First-principles data

At the MN15-L level, GaAlBN3 (space group Imm2) shows a calculated band gap of 3.38 eV.
At the r²SCAN+D3(BJ) level, AlZn2SbSO5 (space group P1) shows a calculated band gap of 1.63 eV.
According to HISS, niobium carbide (Nb2C) (space group P-3m1, trigonal) has a calculated band gap of 0.00 eV. Measurements on NbC0.5 (alloy, orthorhombic) find a band gap of 0 eV (a metal, no gap).
At the DFT (PBEsol) level, the W-Mo compound WMo2 (space group Fd-3m, cubic) shows a calculated band gap of 0.00 eV.
At the HSE12s level, Y2ZrNiCu2Al3 (space group Amm2, orthorhombic) shows a calculated band gap of 0.00 eV.
According to rVV10, C5H3ClN2O2 (space group P1, triclinic) (P = 6 GPa) has a calculated band gap of 2.05 eV.
According to hybrid DFT (HSE06), CaWS4 (space group I41/a) has a calculated band gap of 1.66 eV.
At the DFT (PBEsol) level, EuOH (space group R-3m) (-3% biaxial strain in the (0001) plane) shows a calculated band gap of 0.00 eV.